Rh₃Ir₅ (No. 65), Pt_{Rh} (next to 10 Ir and 2 Rh), 1 in 12 by PET-OMAD-S (machine-learned potential) => substitution energy 0.2 eV
ordered InP₀.₇₅Sb₀.₂₅ (112̄0) surface (No. 160), 4.3 Å film by SCAN+rVV10 (remark: doubtful: it includes the strain energy of another functional's geometry) => surface energy 0.5 J/m2
TlSe-type InGaTe2 (I4/mcm), Cu substituting for Ga, 1 in 8 by MS0 => calculated electronic gap between occupied and empty levels 0.000 eV
AlCr₃Nb₂ (No. 166), Cd_{Al}, 1 in 4 by r2SCAN => density of states within about 0.4 eV of the Fermi energy 0.641 states/eV per atom
BSeS (P-1) by HSE06+D3 => cell parameter a 4.295 Å, length of lattice vector b 5.931 Å, unit cell dimension c 6.427 Å, ρ 2.720 g/cm³, average nearest-neighbour interatomic distance 1.847 Å, nearest-neighbor distance averaged over Se atoms 1.913 Å
CuCd₂P₂O₈ (001) surface (No. 2), 19.5 Å film by HSE06 => E_vac − E_VBM 7.8 eV
ZnCd3STe3 (R3m) by PBEsol => cell volume per atom 30 Å³/atom
GaSI (No. 31) by HSE06+D3(BJ) => K0 22 GPa
Ga₈Co₂Mn (110) surface (No. 65), 12.8 Å film by HSE06 (remark: doubtful) => WF 4.2 eV
CrZrBa₂O₆ (No. 139) by r2SCAN => density of states within about 0.4 eV of the Fermi energy 0.323 states/eV per atom, DOS spin polarization near EF 99.91 %, maximum local spin moment 1.884 μ_B
PbGeTeO6 (P312) by N12 => average electronic part of the relative permittivity 4.126, isotropically averaged refractive index n(λ → ∞) 2.031, double refraction (ne − no) -0.014
Nb₂PdS₆ (No. 12) by HISS => density of states within about 0.4 eV of the Fermi energy 0.040 states/eV per atom
TiAg₂BaF₈ (No. 10), Ga_{Ti}, 1 in 4 by WC => M_tot per cell 1 μ_B, maximum local spin moment 0.111 μ_B
Ga₃Ag₈Ba₃ (No. 2) by HSE06 => density of states within about 0.4 eV of the Fermi energy 0.429 states/eV per atom
Pd₃Pt₃GeSi₂ (No. 143) by r2SCAN => cell parameter a 6.486 Å, unit cell dimension c 3.625 Å
MgBrAt (No. 12), freestanding sheet, 2 layers by HSEsol => calculated direct band gap 3.664 eV, hole eff. mass (directional harmonic avg.) 0.412 m_0